| formula | space group | system | method | remark | result |
|---|---|---|---|---|---|
| ordered In0.75Al0.25Sb | Pm, monoclinic | - | RS-DDH | - | calculated band gap 0.5 eV |
| PtLi2In | P4/mmm | on the lattice of PtAu2In | DFT (PBEsol) | - | avg. NN distance r_NN 2.877 Å; ⟨d_NN⟩ (Li site, 12-fold coordination) 2.893 Å |
| TaNbMo | Imma, orthorhombic | - | SevenNet-0 (machine-learned potential) | without LO-TO splitting | highest Γ-point phonon frequency 263 1/cm |
| Cs2MoF5 | P4/mmm | -1.5% biaxial strain in the (001) plane | PET-OMat-S (machine-learned potential) | not the ground state | cell volume per atom 24 Å^3/atom |
| monoclinic NiTi | - | -2% uniaxial strain along [100] | HSE06 hybrid DFT | without LO-TO splitting | highest Γ-point phonon frequency 262 1/cm |
| BeCd2ZnTe4 | R3m, rhombohedral | +2% biaxial strain in the (0001) plane | DFT (PBEsol) | - | softest optical mode frequency at q = 0 (negative if unstable) 26.81 1/cm |
| PbBi2HfO6 | R3, rhombohedral | - | DFT (PBEsol) | without LO-TO splitting | highest Γ-point phonon frequency 599 1/cm |
| BaLaTe2 | R-3m, rhombohedral | +2% biaxial strain in the (0001) plane | DFT (PBEsol) | - | cell volume per atom 37 Å^3/atom |
| V5Al | Cmmm, orthorhombic | at 5 GPa | HSE06 hybrid DFT | - | cell volume per atom 13 Å^3/atom |
| ZrNbP2 | R3m, rhombohedral | - | SCAN | - | density of states within about 0.2 eV of the Fermi energy 0.556 states/eV per atom; average Fermi velocity 4.238 10⁵ m/s |
| Bi4S3 | R-3m | - | HISS+SOC | - | calculated band gap 0.0 eV |
| CsCl-type RhAl | - | -2% biaxial strain in the (111) plane | optPBE-vdW | - | cell volume per atom 13 Å^3/atom |
| BaCuAuF6 | C2, monoclinic | - | r2SCAN meta-GGA | - | net spin moment 0.0 μB per atom |
| LaGaSe2 | P21 | +3% biaxial strain in the (001) plane, other dimensions held | HSE06 hybrid DFT | - | calculated min. direct gap 1.343 eV; strain energy per atom 17.81 meV per atom; avg. in-plane stress (+ = tension) 3.527 GPa |
| TaMoRu3Ag3 | P-6m2 | - | PET-OMAD-S (machine-learned potential) | - | elastic stiffness constant C44 80.23 GPa; Poisson's ratio (Hill) 0.344; longitudinal wave speed c_L in a polycrystal 5.344 km s⁻¹; polycrystalline transverse sound velocity 2.606 km s⁻¹; Debye temperature Θ_D from the average sound velocity 353.7 K |
| VPd2Pt | P4/mmm, tetragonal | -1.6% biaxial strain in the (100) plane | SevenNet-l3i5 (machine-learned potential) | - | strain energy per atom 5.819 meV per atom; avg. in-plane stress (+ = tension) -4.039 GPa |